DFT results

amorphous InGaZnO4 of low density (5.24 g/cm³), O atom (neighbours Ga at 1.82 Å (which has 3 O), Zn at 1.92 Å (4 O), In at 2.24 Å (6 O); 1.96 Å from the defect) at an O vacancy (charge +1; the missing O was bonded to 1 Ga and 2 Zn; nearest metals Ga at 1.5 Å, Zn at 1.8 Å, Zn at 2.1 Å, Zn at 3.4 Å and Ga at 3.6 Å) / r²SCAN (remark: not checked against measurements; a learned potential made the glass; this form is never the stable one in HSE06) / ¹⁷O isotropic hyperfine coupling constant: -48.5 MHz / smallest-magnitude principal value of the ¹⁷O hyperfine tensor: -35.6 MHz / intermediate-magnitude ¹⁷O A-tensor principal component: -35.8 MHz / principal ¹⁷O hyperfine coupling constant of largest magnitude: -74.0 MHz